the aqueous equilibrium [Ga(H2O)6]³⁺ + C6H4NO2⁻ ⇌ [Ga(C6H4NO2)(H2O)4]²⁺ + 2 H2O, ligand, in any protonation state: picolinate by PBE0-D3(BJ)/SMD//B3LYP-D4 with 12 explicit outer waters (remark: the same calculation in ωB97M-V/SMD missed its lab check; the method's mean absolute error on like measurements is 2.2 log units) → log10 of the association constant at 25 °C 7.9
aqueous-phase ligand exchange [Ag(H2O)5]⁺ + C2H4NO2⁻ → [Ag(C2H4NO2)(H2O)3] + 2 H2O, ligand, in any protonation state: glycinate by PBE0-D3(BJ)/SMD//B3LYP-D4 with no outer waters (remark: the same calculation in ωB97M-V/SMD missed its lab check; the method's mean absolute error on like measurements is 8.8 log units; a structure keeps a stray imaginary mode) → log10 of the association constant at 25 °C 8.7
binding of C6H4O2²⁻ to [Ru(H2O)6]³⁺ in water to give [Ru(C6H4O2)(H2O)4]⁺ and 2 H2O, ligand, in any protonation state: catecholate by ωB97M-V/C-PCM//B3LYP-D4 with no outer waters (remark: the same calculation in ωB97M-V/SMD missed its lab check) → log10 of the association constant at 25 °C 66.4
the aqueous equilibrium [Ni(H2O)6]²⁺ + H2PO2⁻ ⇌ [Ni(H2PO2)(H2O)5]⁺ + H2O, ligand, in any protonation state: hypophosphite by PBE0-D3(BJ)/SMD//B3LYP-D4 with no outer waters (remark: the same calculation in ωB97M-V/SMD missed its lab check; the method's mean absolute error on like measurements is 8.8 log units) → log10 of the association constant at 25 °C 6.9
reaction [Ce(H2O)8]³⁺ + NO3⁻ ⇌ [Ce(NO3)(H2O)7]²⁺ + H2O in aqueous solution, ligand, in any protonation state: nitrate by r2SCAN-D4/SMD//B3LYP-D4 with 12 explicit outer waters (remark: the same calculation in ωB97M-V/SMD missed its lab check; the method's mean absolute error on like measurements is 1.9 log units; Ce's f orbital was held fixed, which can move it by several kJ/mol) → log10 of the association constant at 25 °C 0.1
the aqueous equilibrium [Ni(H2O)6]²⁺ + CH4N2O ⇌ [Ni(CH4N2O)(H2O)5]²⁺ + H2O, ligand, in any protonation state: urea by r2SCAN-D4/SMD//B3LYP-D4 with 12 explicit outer waters (remark: the same calculation in ωB97M-V/SMD missed its lab check; the method's mean absolute error on like measurements is 1.9 log units; a structure keeps a stray imaginary mode) → log10 of the association constant at 25 °C 1.0
aqueous equilibrium [Cd(H2O)7]²⁺ + C2H4O7P2⁴⁻ ⇌ [Cd(C2H4O7P2)(H2O)4]²⁻ + 3 H2O, ligand, in any protonation state: 1-hydroxyethane-1,1-diphosphonate by PBE0-D3(BJ)/SMD//B3LYP-D4 with no outer waters (remark: the same calculation in ωB97M-V/SMD missed its lab check; the method's mean absolute error on like measurements is 8.8 log units) → log10 of the association constant at 25 °C 29.2
binding of Cl⁻ to [VO(H2O)5]²⁺ in aqueous solution to form [VOCl(H2O)4]⁺ and H2O by r2SCAN-D4/SMD//B3LYP-D4 with 12 explicit outer waters (remark: the same calculation in ωB97M-V/SMD missed its lab check; the method's mean absolute error on like measurements is 1.9 log units; a structure keeps a stray imaginary mode) → log10 of the association constant at 25 °C -0.8
[Zn(H2O)6]²⁺(aq) + C2H4N4(aq) ⇌ [Zn(C2H4N4)(H2O)5]²⁺(aq) + H2O, ligand, in any protonation state: 3-amino-1,2,4-triazole by DLPNO-CCSD(T)/CBS//B3LYP-D4 plus ωB97M-V/SMD solvation with no outer waters (remark: the same calculation in ωB97M-V/SMD missed its lab check; the method's mean absolute error on like measurements is 9.5 log units) → log10 of the association constant at 25 °C 1.7
[Co(H2O)6]²⁺ + NO3⁻ = [Co(NO3)(H2O)5]⁺ + H2O (aqueous), ligand, in any protonation state: nitrate by ωB97M-V/SMD//B3LYP-D4 with no outer waters (remark: this method missed its lab check; the method's mean absolute error on like measurements is 8.1 log units) → log10 of the association constant at 25 °C 1.9, standard Gibbs free energy change for the reaction at 25 °C -11.0 kJ/mol
ligand substitution reaction [Ru(H2O)6]³⁺ + C5H5N → [Ru(C5H5N)(H2O)5]³⁺ + H2O in water, ligand, in any protonation state: pyridine by r2SCAN-D4/SMD//B3LYP-D4 with no outer waters (remark: the same calculation in ωB97M-V/SMD missed its lab check; the method's mean absolute error on like measurements is 8.8 log units) → log10 of the association constant at 25 °C 11.2
reaction of [Cu(H2O)6]²⁺ with C2H3N4⁻ in water to give [Cu(C2H4N4)(OH)(H2O)3]⁺ and 2 H2O, ligand, in any protonation state: 3-amino-1,2,4-triazole by r2SCAN-D4/SMD//B3LYP-D4 with 12 explicit outer waters (remark: the same calculation in ωB97M-V/SMD missed its lab check; the method's mean absolute error on like measurements is 1.9 log units) → log10 of the association constant at 25 °C 11.0
displacement of one H2O from aqueous [Ru(H2O)6]³⁺ by I⁻ to form [RuI(H2O)5]²⁺ by r2SCAN-D4/SMD//B3LYP-D4 with no outer waters (remark: the same calculation in ωB97M-V/SMD missed its lab check; the method's mean absolute error on like measurements is 8.8 log units) → log10 of the association constant at 25 °C 11.4
[Pt(H2O)4]²⁺ + NO3⁻ = [Pt(NO3)(H2O)3]⁺ + H2O (aqueous), ligand, in any protonation state: nitrate by ωB97M-V/SMD//B3LYP-D4 with 12 explicit outer waters plus a DLPNO-CCSD(T) correction found without them (remark: the same calculation in ωB97M-V/SMD missed its lab check; the method's mean absolute error on like measurements is 2.3 log units) → log10 of the association constant at 25 °C 1.8
complexation reaction [NiF2(H2O)4] + F⁻ ⇌ [NiF3(H2O)3]⁻ + H2O in aqueous solution by PBE0-D3(BJ)/SMD//B3LYP-D4 with no outer waters (remark: the same calculation in ωB97M-V/SMD missed its lab check; the method's mean absolute error on like measurements is 8.8 log units) → log10 of the association constant at 25 °C 7.7
aqueous equilibrium [In(H2O)6]³⁺ + C6H5O7³⁻ ⇌ [In(C6H5O7)(H2O)3] + 3 H2O, ligand, in any protonation state: citrate by PBE0-D3(BJ)/SMD//B3LYP-D4 with no outer waters (remark: the same calculation in ωB97M-V/SMD missed its lab check; the method's mean absolute error on like measurements is 8.8 log units) → log10 of the association constant at 25 °C 31.3
the aqueous equilibrium [La(H2O)9]³⁺ + C2H4NO2⁻ ⇌ [La(C2H4NO2)(H2O)8]²⁺ + H2O, ligand, in any protonation state: glycinate by ωB97M-V/SMD//B3LYP-D4 with no outer waters (remark: this method missed its lab check; the method's mean absolute error on like measurements is 8.1 log units) → log10 of the association constant at 25 °C 5.2, standard Gibbs free energy change for the reaction at 25 °C -29.7 kJ/mol
reaction [Ga(H2O)6]³⁺ + C3H3N2⁻ ⇌ [Ga(C3H4N2)(OH)(H2O)4]²⁺ + H2O in aqueous solution, ligand, in any protonation state: pyrazole by r2SCAN-D4/SMD//B3LYP-D4 with no outer waters (remark: the same calculation in ωB97M-V/SMD missed its lab check; the method's mean absolute error on like measurements is 8.8 log units) → log10 of the association constant at 25 °C 26.5
reaction [Au(H2O)2]⁺ + CH4N2S ⇌ [Au(CH4N2S)(H2O)]⁺ + H2O in aqueous solution, ligand, in any protonation state: thiourea by ωB97M-V/C-PCM//B3LYP-D4 with no outer waters (remark: the same calculation in ωB97M-V/SMD missed its lab check) → log10 of the association constant at 25 °C 18.1
binding of C4H5NO4²⁻ to [Fe(H2O)6]³⁺ in water to give [Fe(C4H5NO4)(H2O)3]⁺ and 3 H2O, ligand, in any protonation state: iminodiacetate by PBE0-D3(BJ)/SMD//B3LYP-D4 with 12 explicit outer waters (remark: the same calculation in ωB97M-V/SMD missed its lab check; the method's mean absolute error on like measurements is 2.2 log units; a structure keeps a stray imaginary mode) → log10 of the association constant at 25 °C 19.6
aqueous-phase ligand substitution [Pt(H2O)4]²⁺ + C3H2O4²⁻ → [Pt(C3H2O4)(H2O)2] + 2 H2O, ligand, in any protonation state: malonate by PBE0-D3(BJ)/SMD//B3LYP-D4 with 12 explicit outer waters (remark: the same calculation in ωB97M-V/SMD missed its lab check; the method's mean absolute error on like measurements is 2.2 log units) → log10 of the association constant at 25 °C 11.0
the aqueous equilibrium [Mn(H2O)6]²⁺ + C2H2N3⁻ ⇌ [Mn(C2H2N3)(H2O)5]⁺ + H2O, ligand, in any protonation state: 1,2,4-triazole by PBE0-D3(BJ)/SMD//B3LYP-D4 with 12 explicit outer waters (remark: the same calculation in ωB97M-V/SMD missed its lab check; the method's mean absolute error on like measurements is 2.2 log units) → log10 of the association constant at 25 °C 4.0
reaction [La(H2O)9]³⁺ + HPO4²⁻ ⇌ [La(HPO4)(H2O)8]⁺ + H2O in aqueous solution, ligand, in any protonation state: phosphate by LC-ωPBE-D3(BJ)/SMD//B3LYP-D4 with no outer waters (remark: the same calculation in ωB97M-V/SMD missed its lab check; the method's mean absolute error on like measurements is 8.8 log units) → log10 of the association constant at 25 °C 11.1
reaction of [Ga(C2H4NO2)(H2O)4]²⁺ with C2H4NO2⁻ in water to give [Ga(C2H4NO2)2(H2O)2]⁺ and 2 H2O, ligand, in any protonation state: glycinate by PBE0-D3(BJ)/SMD//B3LYP-D4 with no outer waters (remark: the same calculation in ωB97M-V/SMD missed its lab check; the method's mean absolute error on like measurements is 8.8 log units) → log10 of the association constant at 25 °C 20.5